Calculations on cyclo[C(C(CH2)2)CH(O)CHC(C)CHCH]* + O* → cyclo[C(C(CH)(CH2))CH(O)CHC(C)CHCH]* + OH* on Ru(0001) with harmonic transition-state theory on RPBE//rev-vdW-DF2 yield a log10 of the forward rate constant in s⁻¹ at 200 °C, per site at unit coverages of -6.4, a log10 of the forward rate constant in s⁻¹ at 300 °C, per site at unit coverages of -3.0, a log10 of the forward rate constant in s⁻¹ at 400 °C, per site at unit coverages of -0.5 and a lg(k_rev/s⁻¹) at 300 °C, site-normalised, unit coverages of 4.2.

With harmonic transition-state theory on r2SCAN+rVV10//rev-vdW-DF2, we obtain for the dissociation of adsorbed CH2C(O)CHC(CH)O into adsorbed CH2C(O)CHC(C)O and H on Mo(321) (remark: the same calculation in rev-vdW-DF2 missed its lab check on barriers) a lg(k_fwd/s⁻¹) at 200 °C of 10.8, a lg(k_fwd/s⁻¹) at 300 °C of 11.2, a lg(k_fwd/s⁻¹) at 400 °C of 11.5 and a lg(k_rev/s⁻¹) at 300 °C, site-normalised, unit coverages of 4.4.

Calculations on the reaction BF2* → BF* + F* on Ir(111) with harmonic transition-state theory on RPBE//rev-vdW-DF2 yield a lg(k_fwd/s⁻¹) at 200 °C of 1.1, a lg(k_fwd/s⁻¹) at 300 °C of 3.0, a lg(k_fwd/s⁻¹) at 400 °C of 4.4 and a lg(k_rev/s⁻¹) at 300 °C, site-normalised, unit coverages of 9.6.

With harmonic transition-state theory on RPBE//rev-vdW-DF2, we obtain for the splitting of adsorbed RhCl into rhodium and chlorine adatoms on the (211) face of rhodium already covered with 7.5 oxygen atoms per square nanometer (cell cross-section 1.07 nm^2) (remark: the layer rearranges into a higher form than its reference, and a lower one may exist; the barrier may be far too high, as the path may not begin at the reactant's lowest pose; the surface itself rearranges) a lg(k_fwd/s⁻¹) at 200 °C of 5.6, a lg(k_fwd/s⁻¹) at 300 °C of 6.9 and a lg(k_fwd/s⁻¹) at 400 °C of 7.8.